Calculated properties

harmonic transition-state theory on RPBE//rev-vdW-DF2 gives the reaction Cu(P(CH3)3)(acac)* → Cu(acac)* + P(CH3)3* on Al-terminated θ-CuAl2(001) precovered with 5.5 CH3 per nm² (1.83 nm² cell, acac: acetylacetonate) (remark: the saddle has no imaginary mode on a rigid slab; the surface itself rearranges; the layer rearranges into a higher form than its reference, and a lower one may exist; may be too fast, as any rise to the separated fragments isn't counted; further bonds break past the saddle) a decadic logarithm of the reactive sticking coefficient at 300 °C in the absence of blocking by the layer of -31.8.

r2SCAN predicts that the N_O-Ca_Hf complex in monoclinic hafnium dioxide (net charge +3, at the O lattice position having 3 Hf atoms 2.04 to 2.14 Å away) has an atoms-in-molecules (AIM) charge of one oxygen atom 1.3 Å from the defect's center of -0.87 e, an atoms-in-molecules (AIM) charge of one oxygen atom 2.0 Å from the defect's center of -0.88 e, an atoms-in-molecules (AIM) charge of one oxygen atom 2.5 Å from the defect's center of -1.30 e, an atoms-in-molecules (AIM) charge of one hafnium atom 2.7 Å from the defect's center of 2.59 e, an atoms-in-molecules (AIM) charge of one oxygen atom 2.7 Å from the defect's center of -1.35 e and an O Bader charge averaged over 2 atoms located 2.8 Å from the center of the defect of -1.34 e.

DD-r2SCAN predicts that Ag_Zr in monoclinic zirconium oxide (P2_1/c, No. 14) (net spin moment: 0 μB for charge +1, 1 μB for charge 0) (remark: the same atoms are lower as another defect; the spin is unsure; one charge is never the lowest (negative U)) has a (0/+) defect level above the top of the valence band of 1.82 eV and a (0/+) defect level below the bottom of the conduction band of 4.19 eV.

ωB97M-V/SMD//B3LYP-D4 predicts that the aqueous Si(OSiH3)2(OCH3)-OSiH3 + H3PO4 reaction (Si–O cleavage, SiO2 cluster model) (with 3 extra explicit water molecules and 1 M etchant, via an associative route) (remark: this method missed its lab check; a lower path may exist) has a Gibbs free energy barrier at 25 °C (largest rise from the reactants or any preceding minimum) of 71.8 kJ/mol, a decadic logarithm of the Eyring–Polanyi rate per bond in s⁻¹ at 25 °C with etchant at 1 mol dm⁻³ of 0.2 and a decimal logarithm of the second-order Eyring rate coefficient per bond in dm³ mol⁻¹ s⁻¹ at 25 °C and infinite dilution of 0.2.

HSE06 predicts that the Zr_La-N_O complex in hexagonal lanthanum(III) oxide (minimum-energy configuration at every charge state) (remark: the supercell may bias an open shell's anisotropy; not checked against measurements) has a shift of the defect formation energy on -1.5% hydrostatic volume change, q = +3, Fermi level pinned at the valence band maximum of 50 meV, a shift of the defect formation energy on +1.5% hydrostatic volume change, q = +3, Fermi level pinned at the valence band maximum of -60 meV, an E_form(ε_biax = -2%) − E_form(ε_biax = 0), (001) plane, q = +3, E_F = E_V of 161 meV, an E_form(ε_biax = +2%) − E_form(ε_biax = 0), (001) plane, q = +3, E_F = E_V of 69 meV, an E_form(ε = -1%) − E_form(ε = 0), uniaxial σ ∥ [100], q = +3, E_F = E_V, lowest-energy orientation of 92 meV and an E_form(ε = +1%) − E_form(ε = 0), uniaxial σ ∥ [100], q = +3, E_F = E_V, lowest-energy orientation of 13 meV.

PBEsol gives one Ta adatom on the Mo(110) surface biaxially compressed by 1.5% (remark: not checked against measurements) a surface migration energy by the hopping mechanism, easiest direction of 0.511 eV.

r2SCAN on r2SCAN+rVV10 geometries gives the reaction In-O + H2S → In-SH + H-O of one molecule with one In-O bond in non-crystalline In2O3 (mean value for 3 representative bonds) (remark: the same calculation in r2SCAN+rVV10 missed its lab check on reaction energies; a learned potential made the glass; the search is unsure in glasses with a metal; many such bonds gave no path; at some sites the attacked bond doesn't fully break; at some sites it includes a lasting rearrangement of the glass) a ΔE_rxn (vs. free molecule + empty glass, negative = favourable) of 2.70 eV.

r2SCAN with HSE06 band edges + a polaron self-interaction correction gives Cu on Al's site in InAl3As4 (P-43m) (an ordered alloy) (remark: less sure for a partly filled d or f shell; may be too deep; this method missed its lab check) a (2-/-) defect level above the top of the valence band of 1.19 eV and a (2-/-) defect level below the bottom of the conduction band of 0.96 eV.

ωB97M-V/SMD//B3LYP-D4 predicts that the aqueous cleavage of the Al-O bond of AlF2(H2O)-OAl(OH)2(H2O) (a cluster model of Al2O3) by acid hydrolysis with H3O⁺ (3 further explicit waters, etchant at 1 mol/L, hydrolysis) (remark: this method missed its lab check; the metal has fewer neighbors than in many solids, so may react far more easily than its film; the metal may hold too few waters; ωB97M-V's barriers on metals are below measured ones; forms with a further bridge, which can be much lower, were left out) has a gas-phase electronic contribution to ΔG‡ at 25 °C of 188.4 kJ/mol, a continuum solvation contribution to the Gibbs energy of activation at 25 °C of -140.3 kJ/mol, a vibrational zero-point term in the activation Gibbs energy at T = 25 °C of -5.4 kJ/mol, a ΔH_therm contribution to ΔG‡(25 °C) of -1.1 kJ/mol and a −TΔS‡ at 25 °C of 0.5 kJ/mol.

ωB97X-D3(BJ) predicts that an intermediate in the gas-phase ligand metathesis RuF5 + SiH2I2 → RuF4I + SiH2FI (multiplicity 4, sole reacting bonds old Ru-F and new Si-F) has an entropy with respect to the infinitely separated reactants (298 K, 1 bar) of -151.2 J/(mol K), a ruthenium–iodine interatomic distance for the additional bond joining the reactants of 2.80 Å, a Ru-I Mayer bond order (extra bond between the reactants) of 0.49, a Hirshfeld charge of the first reactant fragment of -0.46 e and an excess of spin-up over spin-down electrons on the first reactant's atoms of 2.04.

binary-encounter-Bethe (BEB) theory on G0W0 levels//ωB97X-D3(BJ) predicts that gaseous HfF4(thf) (name: tetrafluoro(tetrahydrofuran)hafnium) (remark: not checked against measurements) has a peak value of the total electron ionisation cross-section Q_ion of 19.9 Å² and a peak position of the electron-impact ionization cross section of 96 eV.

harmonic transition-state theory on rev-vdW-DF2 predicts that the reaction AlH(CH3)2* → AlH(CH3)* + CH3* on Al/Ni-terminated NiAl(110) precovered with 3.0 Me-amd per nm² (1.64 nm² cell, Me-amd: N,N'-dimethylacetamidinate) (remark: this method missed its lab check on clean surfaces' barriers; the barrier may be too high, as the path starts above the reactants' lowest state; the layer rearranges into a higher form than its reference, and a lower one may exist) has a log10(k_f/s⁻¹) at 200 °C of 5.6, a log10(k_f/s⁻¹) at 300 °C of 6.7, a log10(k_f/s⁻¹) at 400 °C of 7.5, a log10 of the reverse rate coefficient in s⁻¹ per surface site at 300 °C, for unit coverages of the reacting species of 4.4 and a decadic logarithm of the reactive sticking coefficient at 300 °C in the absence of blocking by the layer of -4.3.

r2SCAN gives W-substituted R3m InGaZnO4 (Zn-site fraction 4%, dopant density 4.9×10²⁰ cm⁻³) (Ga–Zn layer-segregated crystal, periodically repeated neutral dopant, fixed undoped r2SCAN cell, 3m-symmetric site, no spin–orbit coupling) (remark: not checked against measurements) a doped-to-undoped band velocity ratio at the Fermi surface, corrected for supercell band folding of 1.01, an unfolded-band spectral weight at k_F of 97 %, a tungsten admixture in the band at the Fermi energy of 0.3 % and a contribution of the replaced host atom to the band at the Fermi surface before doping of 0.3 %.

transition-state theory on RPBE//r2SCAN+rVV10 gives the etch step (*N)2(*NH)SiF + HF(g) → (*N)(*NH)SiF2 + *NH (HF breaking the Si-N back bond (to *N)) on amorphous Si3N4 with 4.3 NH2 and 4.3 NH per nm² (at the Si that starts bonded to F at 1.61, N at 1.70, N at 1.78 and N at 1.82 Å, whose 1.78 Å bond breaks, 1.16 nm² cell) (remark: r2SCAN+rVV10 missed its lab check on barriers; a higher saddle may lie on the way; a proton is already shared or passed in the adsorbed state; its edge-sharing tetrahedra may be unusually reactive; one patch of a glass that a learned potential made; one site of one small amorphous model; the surface is metastable, as it has a lower form) a log10 of the rate constant in s⁻¹ for reaction from the adsorbed state at 25 °C of -12.4, a log10 of the rate constant in s⁻¹ for reaction from the adsorbed state at 250 °C of -1.6 and a log10 of the rate constant in s⁻¹ for reaction from the adsorbed state at 600 °C of 4.2.

r2SCAN on r2SCAN+rVV10 geometries predicts that the reaction Si-OH + CH3OH → Si-OCH3 + H2O of one molecule with one Si-OH bond in amorphous SiO2 with one OH group to six Si (modelled as Si36O75H6) (at one 1.61 Å bond picked for a low transition state, with the attacked Si bonded to 4 O, and the leaving O to 1 H and 1 Si at an angle of 120° to the bond) (remark: the same calculation in r2SCAN+rVV10 missed its lab check on reaction energies; the glass is a bond-switching model) has an overall reaction energy from the separated molecule and glass to the reacted glass and gaseous by-product (negative if exothermic) of 0.11 eV.

DLPNO-CCSD(T)/CBS//B3LYP-D4 plus ωB97M-V/SMD solvation gives the formation of ScCl3(H2O) and Sc(OH)3(H2O) from HCl and Sc(OH)2(OScCl2(H2O))(H2O) in aqueous solution (solutes in molecular (undissociated) form, 1 M in pure water, implicit solvation only) (remark: checked against only a few measurements) a reaction free energy at 25 °C of -7.3 kJ/mol.

r2SCAN gives a Zn atom (with a share of the trapped electrons; neighbours O at 1.92, 1.93 and 1.98 Å; nearest metal Ga at 2.32 Å; 4.32 Å from the defect) at interstitial H (charge -1; as a hydroxyl; nearest metals In at 2.6 Å, Ga at 2.8 Å, In at 2.9 Å, Ga at 3.0 Å and In at 3.1 Å) in amorphous indium gallium zinc oxide with an atomic ratio of In:Ga:Zn = 2:3:1 (remark: not checked against measurements; a learned potential made the glass; metals trap two of the electrons, and in HSE06 such forms are almost never as stable as charge +1; includes a lasting rearrangement of the glass; without the cell's charged background, about 0.2 eV higher per unit of positive charge; with the core hole its sign may differ) an initial-state contribution to the Zn 1s binding energy shift from the average over Zn atoms in the defect-free film of -0.05 eV and an initial-state ΔBE(Zn 1s) vs. the same atom without the defect of -0.24 eV.

HSE06 gives Br_O in cubic scandium(III) oxide (remark: this method missed its lab check on levels) a zero-phonon line for hole capture in charge state 0 of 5.01 eV, a reorganization energy for hole capture by the q = 0 defect of 1.08 eV, a mean energy of the phonons coupled to hole capture by a centre of charge 0 of 62 meV, a lower bound on the electron–phonon coupling strength (Huang–Rhys S) for hole capture at defect charge 0 of 17.4, a classical barrier ΔE_b for non-radiative hole capture in the 0 charge state of 3.55 eV and a luminescence peak if a centre of charge 0 captures a hole radiatively of 3.92 eV.

optB88-vdW//rev-vdW-DF2 gives CH2CCH(a) → CHCCH(a) + H(a) on RuAl(110)-Al/Ru (remark: not checked against measurements) a surface reaction energy ΔE, each adsorbate in its own cell of 0.26 eV.

RPBE predicts that the W monomer on Ta(110) with a quarter of the first-layer atoms replaced by Cu (remark: the same calculation in r2SCAN+rVV10 missed its lab check on metal adatoms; the added element's arrangement is assumed) has an E_ad, free-atom reference (negative for exothermic adsorption) of -5.746 eV.

PBEsol on r2SCAN+rVV10 geometries predicts that an unsupported 6-cation-layer (001) slab cleaved from ferroelectric o-ZrO2 (Pca21) (polar axis along c, 1×2 supercell (53 Å²) with 2 OH⁻ adsorbed on the positive surface and 2 H⁺ on the negative, 1 Sn substituting for Zr in the negative surface's outermost cation layer) (remark: the same calculation in r2SCAN+rVV10 missed its lab check) has a segregation energy from the film's middle (negative if favorable) of -0.227 eV per Sn.

r2SCAN gives a (42-61) twin boundary in TaN with the WC structure (remark: not checked against measurements) an ideal work of separation referenced to relaxed pristine surfaces of 3.67 J/m^2 and a bulk W_sep on the GB planes of 6.66 J/m^2.

r2SCAN+rVV10 gives the band of the O-H stretch of OH bonded to Si (2 modes per cell) at the reacting site after the step Hf-O-H* + HfCl4 → Hf-O-HfCl3* + HCl (earlier: HfCl4 binds at O-H and loses Cl as HCl, then H2O replaces the grafted group's Cl with OH, releasing HCl (three times)) on α-cristobalite SiO2(101) with a single-silanol density of 4.9 nm⁻² (A_cell = 1.6 nm²) (remark: such values missed their lab check in r2SCAN+rVV10; the product may have lower forms) a lowest harmonic frequency in the band of 3781 cm⁻¹, a harmonic wavenumber of the highest mode in the band of 3807 cm⁻¹, a vibrational wavenumber (harmonic, probing field normal to the surface) of 3786 cm⁻¹ and a harmonic wavenumber for an electric field parallel to the surface of 3795 cm⁻¹.

r2SCAN gives an O atom (bonded to 4 Zn; 3.21 Å from the defect) at an O vacancy holding one H (charge -1; as H on metal; the missing O was bonded to 2 Ga and 1 Zn; nearest metals Ga at 1.6 Å, Zn at 2.0 Å, Ga at 2.9 Å, Zn at 3.0 Å and Zn at 3.3 Å) in amorphous Ga-Zn-O with Ga:Zn = 1:5 (remark: not checked against measurements; a learned potential made the glass; metals trap two of the electrons, and in HSE06 such forms are almost never as stable as charge +1; without the cell's charged background, about 0.2 eV higher per unit of positive charge; with the core hole its sign may differ) an initial-state contribution to the O 1s binding energy shift from the average over O atoms in the defect-free film of 0.22 eV and an initial-state ΔBE(O 1s) vs. the same atom without the defect of -0.07 eV.

r2SCAN+rVV10//rev-vdW-DF2 gives the reaction MoO(OH)Br2* + H* → MoOBr2* + H2O* on Mo/Si-terminated tetragonal MoSi2(110) (remark: this method puts whole depositions too far uphill) a surface reaction energy ΔE, each adsorbate in its own cell of 0.32 eV.

HSE06 (partly with r2SCAN force constants) + T-matrix gives As_In in cubic indium(III) phosphide (F-43m, No. 216) (charge state +1, 1 unpaired electron) (remark: not checked against measurements; the defect's scattering is probably a little low; a charged defect's resonance can depend on the cell's size; leaves out scattering by the defect's spin or reorientation; from a small supercell, whose images affect the defect strongly) a f_res,min from the phonon scattering phase shifts, sharp or broad resonance of 3.0 THz.

HSE06 on r2SCAN geometries predicts that MgF2 (P42/mnm) (rutile-type structure, in shear on (001) along [010], other stresses relaxed) (remark: the same calculation in r2SCAN missed its lab check) has an estimated ideal shear strength (ISS) at the peak strain from r2SCAN of 17.8 GPa.

r2SCAN gives Pca21 HfO2 with S replacing 6.25% of the anions (fully relaxed Hf32O60S4 supercell, single-domain, x_1 along the long axis and x_3 along P, with P referenced to fluorite) (remark: not checked against measurements) a piezoelectric stress coefficient e33 of -1.64 C/m², a piezoelectric stress coefficient e31 of -1.44 C/m², a piezoelectric stress coefficient e32 of -1.79 C/m², a piezoelectric stress coefficient e15 of -0.33 C/m² and a piezoelectric stress coefficient e24 of 0.49 C/m².

r2SCAN on HSE06 geometries gives the N_O-Al_Hf complex in HZO (Pc, No. 7) (polar orthorhombic phase, Hf and Zr in alternate (001) planes, charge +3, spin 1/2, on the O site with 2 Hf and 1 Zr at a mean 2.11 Å, about C1 symmetry, nucleus: O with 1 Al at 1.89 Å, 1 Hf at 2.15 Å and 2 Zr at 2.23 to 2.28 Å, 2.61 Å from the atom with the most spin) an eQV_zz/h at the ¹⁷O nucleus of -1.81 MHz and an atomic spin population (Voronoi partitioning) of 0.011 electrons.

r2SCAN gives Zr at the Ir(111)/TaN(0001) coincidence interface with Ta-terminated WC-type TaN (interfacial solute density of one atom per 1.02 nm², 16:13 surface cells in coincidence at 13.9°, TaN side strained by 2.7% and 2.7%) (remark: this method missed its lab check; an idealized interface, with no sites tried inside the TaN; the host has moments that may be an artifact; the conductor would break within itself first) a change in Griffith work of interfacial separation per solute atom (Rice-Wang, negative if embrittling), solute on the iridium fracture surface of -0.65 eV and a W_sep(segregated) − W_sep(clean), solute on the Ir free surface of -0.10 J/m^2.

TASK predicts that interstitial H near the interface of orthorhombic Hf0.5Zr0.5O2(100) on amorphous Al2O3 (0.9 Å into the orthorhombic Hf0.5Zr0.5O2 from interface 2, bonded to 1 O at charge +1, bonded to 1 Al + 1 Hf + 1 Zr at charge -1) (remark: one site in one model; a metastable level in HSE06; the H stays a proton, with its electrons on the stack's own atoms; the same calculation in HSE06 missed its lab check) has a (+1/0) charge transition level above the VBM of orthorhombic Hf0.5Zr0.5O2 of 4.82 eV and a (0/-1) charge transition level above the VBM of orthorhombic Hf0.5Zr0.5O2 of 1.11 eV.

r2SCAN predicts that a Si vacancy decorated with 3 H atoms near the interface of Si3N4 on Si(001) (1.2 Å deep in Si, measured from interface 1) (remark: one site in one model; the defect moves or rebonds away from this site; includes a wider rearrangement of the stack; a nearby site is lower; a lower state of another sort isn't counted; its depth differs with its charge; not checked against measurements) has an E_b relative to 3 free H atoms (positive if bound), at fixed charge q = +1 of 9.92 eV.